Computed values

According to DFT (r2SCAN), YHf3N4 (P63/mmc) has an elongation of the equilibrium shape of 1.16, a flatness of the equilibrium shape of 1, a share of the equilibrium shape on its main form of face of 37 %, a mean surface energy of the equilibrium shape of 1.95 J/m², a formation energy of a 5 nm particle of -1.720 eV per atom and a sphericity of the equilibrium shape of 0.94.
At the r²SCAN+rVV10 level, Hg2Mo3I7Br (P-1) shows an elongation of the equilibrium shape of 1.04, a flatness of the equilibrium shape of 1.32, a share of the equilibrium shape on its main form of face of 28 %, a mean surface energy of the equilibrium shape of 0.17 J/m² and a formation energy of a 5 nm particle of -0.376 eV per atom.